lanthanum tantalum tungsten oxide (La$_7$Ta$_3$W$_4$O$_{30}$) [P$\bar{1}$, no. 2] was studied in r2SCAN meta-GGA, where its m$_h$* at 11° from [110] equals 3.8 mₑ, its m$_h$* at 13° from [1$\bar{1}$0] equals 10 mₑ and its hole effective mass at 6° from the c* axis equals 20 mₑ.

Within r2SCAN meta-GGA, lead chromium plutonium oxide (PbCrPuO$_6$) [P$\bar{3}$1c, no. 163] is found to have a valence-band hole effective mass within the ab plane of 3.3 mₑ and a m$_h$* along c of 5.2 mₑ.